{"formula": "Na9NS3", "sg": "Pm-3m", "xc": "DFT-r2SCAN", "enthalpy of formation [eV/atom]": -0.81}
{"formula": "Y2Nb3Ge4", "sg": "P21/c", "xc": "a learned potential, quasi-harmonic to first order, on a structure that the potential relaxed and DFT didn't", "direction-averaged linear CTE at 300 K (MLIP) [×10⁻⁶ K⁻¹]": 7.7, "mean linear thermal expansion coefficient from 300 to 1000 K predicted by a machine-learning potential [×10⁻⁶ K⁻¹]": 8.1, "average Grüneisen parameter at 300 K from a machine-learning potential": 1.54, "constant-volume temperature derivative of pressure at 300 K from a machine-learned force field [MPa/K]": 3.19}
{"formula": "K2CdO2", "sg": "Pbcn", "case": "temperature: 300", "xc": "Boltzmann equation in PET-MAD, on a structure that the potential relaxed and DFT didn't", "coherence (tunnelling) conductivity normalised to total κ_L at 300 K (BTE, MLIP force constants) [%]": 16, "τ_4ph⁻¹/τ_tot⁻¹ for heat-carrying phonons at T = 300 K (machine-learned potential, Boltzmann equation) [%]": 9, "MLIP-BTE mean free path Λ_50 at 50% thermal conductivity accumulation at 300 K [nm]": 16.0}
{"formula": "Ti3Tc2Ag7", "sg": "P4/mmm", "xc": "DFT-r2SCAN", "intrinsic resistivity at 300 K [μΩ-cm]": 13.9}